First-principles data

With DFT (PBE), we obtain for GeSi2O6 in C2 (biaxially strained by -0.75% in the (001) plane) a lattice parameter a of 8.741 Å, a unit-cell edge length b of 4.968 Å, a lattice constant c of 5.591 Å, a D_calc of 3.075 g/cm3, a mean nearest-neighbour distance of 1.644 Å and a shortest Si–X distance (X in the first shell) of 1.627 Å.
Calculations on Au5Sr in P6/mmm (uniaxially strained by +0.75% along [0001]) with PET-OMat-S (machine-learned potential) yield a strain energy per atom of 0.186 meV per atom and a tension-positive uniaxial stress of 0.383 GPa.
Calculations on NiCoSi4 in P4/mmm (uniaxially strained by -1.5% along [001]) with GFN1-xTB (tight binding) yield a volume of 14 Å³ per atom.
Calculations on NbIr2RuO8 in Cmm2 (biaxially strained by +1% in the (001) plane) with DFT (PBEsol) yield a distance from iridium to the furthest atom in its first coordination sphere of 2.072 Å and a strain component in the direction normal to (001) of -0.998 %.
With rigid-ion Morse (force field), we obtain for strontium titanium trioxide (SrTiO3) in P4mm (remark: doubtful) a lowest optical phonon frequency at Γ (imaginary shown as negative) of 169.3 cm-1.
Calculations on Al2NP in R3m (ordered, space group Pm, 50% unlike pairs) with MACE-MPA-0 (machine-learned potential) yield a relative energy vs. R3m ordering of 0.000 meV per atom.
Calculations on SnHfSi2O8 in I-4m2 with DFT (PBE) (remark: doubtful: it includes the strain energy of another functional's geometry) yield an enthalpy of formation of -2.5 eV/atom.
Calculations on VCoTe4 in Cmmm with DFT (PBE) (remark: doubtful: it includes the strain energy of another functional's geometry) yield an enthalpy of formation of 0.0 eV/atom.